DFT results

Calculations on the (001) surface plane of MoSn2O6 (P4_2/mnm, no. 136) (19.4 Å film) with r²SCAN yield a γ_surf of 0.61 J/m2.
With r²SCAN+D3(BJ), we obtain for the (10-10) surface of V2Ru (P-3m1) (10.7 Å film) a γ_surf of 3.53 J/m2.
Calculations on the (110) surface of AuCu (Pm-3m) (10.8 Å film) with WC (remark: doubtful: it includes the strain energy of another functional's geometry) yield a γ_surf of 1.26 J/m2.
Calculations on the (10-11) surface of Ti2Au2C (R-3m) (7.9 Å film) with r²SCAN yield a γ_surf of 1.67 J/m2.